formula & symmetry & functional & density of states within about 0.4 eV of the Fermi energy [states/eV per atom] \\
\hline
orthorhombic LiB4Ge & Pmmm & GGA-PBE & 0.261 \\